Simulation summary

alpha-GeSe (Pnma) by PBEsol, on the structure from r²SCAN+rVV10 => electronic dielectric constant calculated with PBEsol 17.66